formula & symmetry & method & remark & average volume per atom [Å^3/atom] \\
\hline
Cu₂In & Cmcm, orthorhombic & r2SCAN & - & 15.0 \\
In₄P₃As & P3m1, trigonal & r2SCAN+D3(BJ)-ATM & - & 26.1 \\
Hf3Co6B3SiGe2 & Fmm2 & PBEsol & doubtful: it relaxed to a cell whose proportions differ from the given one's by over 8% & 11.7 \\
SiGeC₂ & Cm, monoclinic & PET-OMat-S (machine-learned potential) & - & 11.3 \\
HfNb₂MoC₄ & C2/m, monoclinic & MACE-MPA-0 (machine-learned potential) & - & 11.4 \\
Ni₂Al & Pnma, orthorhombic & r2SCAN & - & 11.2 \\
Li₃LaAs₂ & P3̄m1, trigonal & HSE06 & - & 19.1 \\
NbV₃Te₈ & R3̄m, rhombohedral & r2SCAN+D3(BJ) & - & 26.7 \\